DFT results

PBEsol gives Ca₂FeReO₆(010) (P2₁/c) (d_slab = 8.3 Å) (remark: doubtful) a DOS near EF (about ±0.2 eV) of 0.248 states/eV per atom and a spin polarization P close to the Fermi level of -94.37 %. v2-sregTM predicts that BaCaZn(101) (P4/nmm) (d_slab = 11.1 Å) (remark: doubtful) has a DOS near EF (about ±0.2 eV) of 1.186 states/eV per atom. r2SCAN predicts that Pd₂Se₃(010) (Pbcn) (d_slab = 6.5 Å) has a DOS near EF (about ±0.2 eV) of 0.681 states/eV per atom. HSE06 gives NbW₂(100) (Cmmm) (d_slab = 4.8 Å) a DOS near EF (about ±0.2 eV) of 0.751 states/eV per atom. HSE06 predicts that Y₂Pt₃Cu(101̄0) (P6₃/mmc) (d_slab = 9.4 Å) has a DOS near EF (about ±0.2 eV) of 0.397 states/eV per atom. PBEsol+SOC predicts that CoNi(001) (C2/m) (d_slab = 3.8 Å) has a DOS near EF (about ±0.2 eV) of 1.460 states/eV per atom, a maximum local spin moment of 1.748 μB and a maximum absolute site-resolved orbital moment m_orb of 0.092 μB. PBEsol+SOC gives a 2D slab of Cr₂PdTe₆ (P3̄1m) (1 monolayer) a DOS near EF (about ±0.2 eV) of 0.391 states/eV per atom, a maximum local spin moment of 2.782 μB and a maximum absolute site-resolved orbital moment m_orb of 0.008 μB. LDA predicts that Mn₂NiAl₃(101) (P4/mmm) (d_slab = 8.0 Å) has a DOS near EF (about ±0.2 eV) of 0.641 states/eV per atom, a spin polarization P close to the Fermi level of -12.19 % and a maximum local spin moment of 3.405 μB. r²SCAN+SOC predicts that MgSc₃Au₂(101) (P4/mmm) (d_slab = 13.0 Å) has a DOS near EF (about ±0.2 eV) of 0.862 states/eV per atom. r2SCAN gives IrNi₂(001) (I4/mmm) (d_slab = 5.1 Å) (remark: doubtful) a DOS near EF (about ±0.2 eV) of 1.824 states/eV per atom. PBEsol gives the (10-11) surface of Co4Cu (R-3m) (4.2 Å film) a DOS near EF (about ±0.2 eV) of 1.095 states/eV per atom, a spin polarization P close to the Fermi level of -71.99 % and a maximum local spin moment of 1.872 μB. r2SCAN predicts that MoGeSi(100) (P4/nmm) (d_slab = 6.8 Å) has a DOS near EF (about ±0.2 eV) of 0.408 states/eV per atom. r2SCAN gives a (100) film of Ca2Ni2Ge (about 9 Å thick (on the ordered crystal's own axes), with Sr for the outermost Ca) (remark: doubtful) a DOS near EF (about ±0.2 eV) of 0.566 states/eV per atom. r²SCAN+D3(BJ)-ATM+SOC gives Zr₂Rh₂In(100) (P4/mbm) (d_slab = 3.7 Å) a DOS near EF (about ±0.2 eV) of 0.899 states/eV per atom. LDA gives Sr₂AgAl(010) (P2₁/m) (d_slab = 4.7 Å) a DOS near EF (about ±0.2 eV) of 0.935 states/eV per atom. LDA gives TiTaMn (I4mm) a DOS near EF (about ±0.2 eV) of 0.978 states/eV per atom and an average band velocity magnitude at EF of 3.163 10⁵ m/s. PBEsol+D3(BJ) predicts that Sr₂Sb₂Te(101) (I4/mmm) (d_slab = 16.6 Å) (remark: doubtful) has a DOS near EF (about ±0.2 eV) of 0.132 states/eV per atom. r2SCAN gives Ru₂PtNiAl₄(110) (P4mm) (d_slab = 10.6 Å) a DOS near EF (about ±0.2 eV) of 0.482 states/eV per atom. MS-PBEl gives BaAgZn₂ (R3̄m) a DOS near EF (about ±0.2 eV) of 0.625 states/eV per atom and an average band velocity magnitude at EF of 5.344 10⁵ m/s. r2SCAN predicts that IrSb(112̄0) (P6₃/mmc) (d_slab = 10.0 Å) has a DOS near EF (about ±0.2 eV) of 0.452 states/eV per atom. vdW-DF-cx predicts that MoPt₅Cu₄ (P4/mmm) has a DOS near EF (about ±0.2 eV) of 0.754 states/eV per atom. OFR2 gives PtNb₂S₆ (C2/m) a DOS near EF (about ±0.2 eV) of 0.145 states/eV per atom. EV93 predicts that PdIn₄(001) (P4/nbm) (d_slab = 17.4 Å) has a DOS near EF (about ±0.2 eV) of 0.455 states/eV per atom. PBEsol gives hexagonal ZrO(101̄0) (d_slab = 12.1 Å) a DOS near EF (about ±0.2 eV) of 0.497 states/eV per atom.